Calculated properties

Formula	Space group	Method	Result
Zr$_3$Co$_2$RuGa$_3$	No. 189	r²SCAN	4d-projected local density of states at the Fermi level per eV per zirconium atom 0.64; 3d-projected local density of states at the Fermi level per eV per cobalt atom 0.53; 4d-projected local density of states at the Fermi level per eV per ruthenium atom 0.45; 4s-projected local density of states at the Fermi level per eV per gallium atom 0.014; 4p-projected local density of states at the Fermi level per eV per gallium atom 0.40
Y$_2$FeRh$_4$B$_4$	No. 69	r²SCAN	4d-projected local density of states at the Fermi level per eV per yttrium atom 0.26; 3d-projected local density of states at the Fermi level per eV per iron atom 0.46; 4d-projected local density of states at the Fermi level per eV per rhodium atom 0.11; 2p-projected local density of states at the Fermi level per eV per boron atom 0.083
NiPtSi	No. 62	r²SCAN	3d-projected local density of states at the Fermi level per eV per nickel atom 0.67; 5d-projected local density of states at the Fermi level per eV per platinum atom 0.34; 3p-projected local density of states at the Fermi level per eV per silicon atom 0.37
BaIn$_3$Sn	No. 44	r²SCAN	5d-projected local density of states at the Fermi level per eV per barium atom 0.20; 5s-projected local density of states at the Fermi level per eV per indium atom 0.072; 5p-projected local density of states at the Fermi level per eV per indium atom 0.19; 5s-projected local density of states at the Fermi level per eV per tin atom 0.031; 5p-projected local density of states at the Fermi level per eV per tin atom 0.15
LaY	No. 59	r²SCAN	5d-projected local density of states at the Fermi level per eV per lanthanum atom 1.02; 4f-projected local density of states at the Fermi level per eV per lanthanum atom 0.14; 4d-projected local density of states at the Fermi level per eV per yttrium atom 1.14
Y$_2$MnAlC	No. 123	r²SCAN	4d-projected local density of states at the Fermi level per eV per yttrium atom 0.46; 3d-projected local density of states at the Fermi level per eV per manganese atom 0.38; 3p-projected local density of states at the Fermi level per eV per aluminum atom 0.34; 2p-projected local density of states at the Fermi level per eV per carbon atom 0.11
Zr$_3$Ni$_2$Si$_4$	No. 12	r²SCAN	4d-projected local density of states at the Fermi level per eV per zirconium atom 0.66; 3d-projected local density of states at the Fermi level per eV per nickel atom 0.31; 3p-projected local density of states at the Fermi level per eV per silicon atom 0.097
MnPd3Al	Cmcm	r²SCAN	3d-projected local density of states at the Fermi level per eV per manganese atom 0.27; 4d-projected local density of states at the Fermi level per eV per palladium atom 0.25; 3p-projected local density of states at the Fermi level per eV per aluminum atom 0.49
nickel germanide	No. 191	r²SCAN	3d-projected local density of states at the Fermi level per eV per nickel atom 0.61; 4s-projected local density of states at the Fermi level per eV per germanium atom 0.099; 4p-projected local density of states at the Fermi level per eV per germanium atom 0.43
Nb$_3$NiSi$_3$	No. 12	r²SCAN	4d-projected local density of states at the Fermi level per eV per niobium atom 0.86; 3d-projected local density of states at the Fermi level per eV per nickel atom 0.33; 3p-projected local density of states at the Fermi level per eV per silicon atom 0.10
FeCu$_3$Al$_4$	No. 123	r²SCAN	3d-projected local density of states at the Fermi level per eV per iron atom 0.41; 3d-projected local density of states at the Fermi level per eV per copper atom 0.050; 3p-projected local density of states at the Fermi level per eV per aluminum atom 0.15
Nb$_2$P	No. 62	r²SCAN	4d-projected local density of states at the Fermi level per eV per niobium atom 0.67; 3p-projected local density of states at the Fermi level per eV per phosphorus atom 0.089
Pd$_3$Ag$_4$	No. 71	r²SCAN	4d-projected local density of states at the Fermi level per eV per palladium atom 0.49; 4d-projected local density of states at the Fermi level per eV per silver atom 0.052
LaAu$_4$GaAl$_8$	No. 139	r²SCAN	5d-projected local density of states at the Fermi level per eV per lanthanum atom 0.53; 4f-projected local density of states at the Fermi level per eV per lanthanum atom 0.097; 5d-projected local density of states at the Fermi level per eV per gold atom 0.052; 4s-projected local density of states at the Fermi level per eV per gallium atom 0.022; 4p-projected local density of states at the Fermi level per eV per gallium atom 0.28; 3p-projected local density of states at the Fermi level per eV per aluminum atom 0.25
Y$_5$Ga$_3$	No. 193	r²SCAN	4d-projected local density of states at the Fermi level per eV per yttrium atom 0.82; 4s-projected local density of states at the Fermi level per eV per gallium atom 0.016; 4p-projected local density of states at the Fermi level per eV per gallium atom 0.90
TiCoNiGe	F-43m	r²SCAN	3d-projected local density of states at the Fermi level per eV per titanium atom 0.53; 3d-projected local density of states at the Fermi level per eV per cobalt atom 0.45; 3d-projected local density of states at the Fermi level per eV per nickel atom 0.54; 4s-projected local density of states at the Fermi level per eV per germanium atom 0.012; 4p-projected local density of states at the Fermi level per eV per germanium atom 0.12
Y$_2$ScZrAs$_4$	No. 10	r²SCAN	4d-projected local density of states at the Fermi level per eV per yttrium atom 0.25; 3d-projected local density of states at the Fermi level per eV per scandium atom 0.29; 4d-projected local density of states at the Fermi level per eV per zirconium atom 0.62; 4s-projected local density of states at the Fermi level per eV per arsenic atom 0.003; 4p-projected local density of states at the Fermi level per eV per arsenic atom 0.080
InNb$_2$S$_4$	No. 44	r²SCAN	5s-projected local density of states at the Fermi level per eV per indium atom 0.039; 5p-projected local density of states at the Fermi level per eV per indium atom 0.047; 4d-projected local density of states at the Fermi level per eV per niobium atom 0.97; 3p-projected local density of states at the Fermi level per eV per sulfur atom 0.10
Ca2Ir3ZnAl4	P-4m2	r²SCAN	3d-projected local density of states at the Fermi level per eV per calcium atom 0.29; 5d-projected local density of states at the Fermi level per eV per iridium atom 0.43; 3d-projected local density of states at the Fermi level per eV per zinc atom 0.017; 3p-projected local density of states at the Fermi level per eV per aluminum atom 0.42
Sr$_3$Rh$_2$Sb$_4$	No. 12	r2SCAN+rVV10	4d-projected local density of states at the Fermi level per eV per strontium atom 0.27; 4d-projected local density of states at the Fermi level per eV per rhodium atom 0.69; 5s-projected local density of states at the Fermi level per eV per antimony atom 0.030; 5p-projected local density of states at the Fermi level per eV per antimony atom 0.33
LaRhPtP	No. 129	r²SCAN	5d-projected local density of states at the Fermi level per eV per lanthanum atom 0.41; 4f-projected local density of states at the Fermi level per eV per lanthanum atom 0.087; 4d-projected local density of states at the Fermi level per eV per rhodium atom 0.82; 5d-projected local density of states at the Fermi level per eV per platinum atom 0.17; 3p-projected local density of states at the Fermi level per eV per phosphorus atom 0.38
K$_3$CePa$_3$Se$_8$	No. 166	r2SCAN+rVV10	5d-projected local density of states at the Fermi level per eV per cerium atom 0.30; 4f-projected local density of states at the Fermi level per eV per cerium atom 0.39; 6d-projected local density of states at the Fermi level per eV per protactinium atom 0.80; 5f-projected local density of states at the Fermi level per eV per protactinium atom 1.01; 4p-projected local density of states at the Fermi level per eV per selenium atom 0.061
ScPdSn$_2$	No. 123	r²SCAN	3d-projected local density of states at the Fermi level per eV per scandium atom 0.74; 4d-projected local density of states at the Fermi level per eV per palladium atom 0.27; 5s-projected local density of states at the Fermi level per eV per tin atom 0.062; 5p-projected local density of states at the Fermi level per eV per tin atom 0.30
Ti$_3$Pd$_4$Al$_2$	No. 12	r²SCAN	3d-projected local density of states at the Fermi level per eV per titanium atom 0.88; 4d-projected local density of states at the Fermi level per eV per palladium atom 0.27; 3p-projected local density of states at the Fermi level per eV per aluminum atom 0.33